Simulation summary

formula & case & theory & remark & result \\
\hline
SiO$_2$(101) surface (α-cristobalite) bearing 4.9 OH/nm² as single silanols & reaction O-SiH2(NHtBu)* + OH → O-SiH2(OH)* + NHtBu (ligand's substitution by a radical; following O-H* + SiH2(NHtBu)2 → O-SiH2(NHtBu)* + tBuNH2; the grafted Si is bonded to one O of the surface), A = 1.63 nm² per surface cell & ωB97M-V//r²SCAN+rVV10 & not checked against measurements; no saddle was found & overall barrier (largest rise from any state to a later one, desorption included) 0.87 eV \\
bare InP(110) & etch step *PH2 + *PH → *P + PH3(g) (PH3 forming from PH2 and a neighbouring PH; once the site has reacted with 3 HCl), 1.47 nm² cell & HSE06-D3(BJ)//r²SCAN+rVV10 & not checked against measurements; a better way to the gas may need less; a higher saddle may lie on the way; the initial surface may have a lower form; the reference surface relaxed to a lower form; the saddle covers only a later part of the step & overall barrier (largest rise from any state to a later one, desorption included) 1.61 eV \\
inward S diffusion at the C54 TiSi$_2$(131) surface with Si/Ti termination & axes a < b < c, 1.4 S atoms/nm², from its most stable site on the surface to that 2.15 to 4.3 Å deep & BEEF-vdW on rescaled rev-vdW-DF2 geometries & not checked against measurements; the saddle leads to a state with a displaced host atom & overall barrier (without zero-point energy) 5.41 eV \\
outward diffusion of O at the TiN(100) surface & areal density 1.4 O atoms/nm², from the strongest binding site no more than 2.15 Å below the surface to the strongest one on it & rev-vdW-DF2 & not checked against measurements; a host atom moved far off its site & overall barrier (without zero-point energy) 0.04 eV; zero-point correction to the barrier -0.01 eV; rate prefactor (300 °C) 5.1e+12 s⁻¹ \\
hydroxylated h-La$_2$O$_3$(0001) with 10.0 OH/nm² & reaction O-H* + O-Zr(C5H5)(NMe2)2* → (O)2Zr(C5H5)(NMe2)* + HNMe2 (later ligand exchange; following O-H* + ZrCp(NMe2)3 → O-Zr(C5H5)(NMe2)2* + HNMe2; the grafted Zr is bonded to one O and one OH of the surface), A = 1.20 nm² per surface cell & RPBE//r²SCAN+rVV10 & r2SCAN+rVV10 missed its lab check on barriers; may be largely strain; other bonds change too; the path ends above the lowest product, and the step's own rise may be far lower & overall barrier (largest rise from any state to a later one, desorption included) 0.46 eV \\
m-ZrO$_2$(-111) surface hydroxylated with 4.5 bridge-bonded OH per nm² & reaction O-H* + ZrCp(NMe2)3 → O-Zr(C5H5)(NMe2)2* + HNMe2 (first ligand exchange), A = 1.33 nm² per surface cell & r²SCAN+rVV10 & this method missed its lab check on barriers; the path ends above the lowest product, and the step's own rise may be far lower; the saddle covers only part of the step; the saddle may be that of another motion & overall barrier (largest rise from any state to a later one, desorption included) 0.27 eV \\
Ge(110), with one H on each top Ge atom & etch step (*Ge)(*GeH)2Ge• + ClF3(g) → (*Ge)(*GeH)2GeF + ClF2(g) (the dangling bond taking F from ClF3), 1.36 nm² cell & HSE06-D3(BJ)//r²SCAN+rVV10 & this method missed its lab check on barriers; a structure isn't fully relaxed; no saddle was found; other bonds change too; semilocal DFT tends to lower or remove radicals' barriers & overall barrier (largest rise from any state to a later one, desorption included) 2.09 eV \\
hydroxylated α-Al2O3(0001), with 15.3 bridging OH per nm² & reaction Ru(chd)(CO)3 → Ru(chd)(CO)2* + CO (neutral ligand's displacement; chd = 1,3-cyclohexadiene), 1.37 nm² cell & r²SCAN+rVV10 & not checked against measurements; a higher saddle may lie on the way; a lower path may exist; the path ends above the lowest product, and the step's own rise may be far lower; the saddle may be that of another motion & overall barrier (largest rise from any state to a later one, desorption included) 2.03 eV \\
aminated monoclinic HfO$_2$(001) surface carrying 3.8 μ-NH$_2$ and 3.8 μ-OH groups per nm² & etch step *Hf + *OH + HF(g) → *Hf-F + H2O(g) (HF turning OH into H2O), surface area of 1.06 nm² per cell & r²SCAN+rVV10 & not checked against measurements; a higher saddle may lie on the way; other bonds change too; the path doesn't form the gaseous product; the surface is metastable, as it has a lower form & overall barrier (largest rise from any state to a later one, desorption included) 0.44 eV \\
Si(100)-(2×1), with one H on each dimer atom & etch step (*Si)2(*SiH)Si• + XeF2(g) → (*Si)2(*SiH)SiF + XeF(g) (the dangling bond taking F from XeF2), 1.18 nm² cell & rev-vdW-DF2//r²SCAN+rVV10 & r2SCAN+rVV10 missed its lab check on barriers; no saddle was found; other bonds change too; semilocal DFT tends to lower or remove radicals' barriers & overall barrier (largest rise from any state to a later one, desorption included) 2.87 eV \\